[PBEsol on HSE06 geometries] wurtzite aluminum nitride, N–Ga defect pair (N_i–Ga_Al), charge +1, spin 1, about Cs symmetry, nucleus: N with 1 N at 1.27 Å, 1 Al at 1.90 Å and 1 Ga at 1.96 Å, part of the defect and with the most spin: isotropic part of the nitrogen-14 hyperfine tensor = 5.77 MHz, nitrogen-14 anisotropic hyperfine parameter (A∥ − a)/2 = 11.2 MHz, CQ(¹⁴N) = -0.79 MHz, net spin within the atom's Voronoi cell = 0.790 electrons
[r²SCAN with half a core hole] amorphous mixed oxide of indium, gallium and zinc in the atomic proportions 3:2:1, O atom (neighbours Ga at 1.93 Å (which has 4 O), Zn at 1.97 Å (4 O), Ga at 2.00 Å (4 O), In at 2.21 Å (5 O); 2.47 Å from the defect) at an O vacancy (charge +2; the missing O was bonded to 2 In, 1 Ga and 1 Zn; nearest metals Ga at 2.0 Å, In at 2.1 Å, Zn at 2.2 Å, In at 2.2 Å and In at 3.4 Å), 1 eV broadening, energy scale calibrated to ZnO's measured peak (remark: not checked against measurements; a learned potential made the glass): O K-edge XAS cross section at the maximum of the sole peak = 1.53 Mb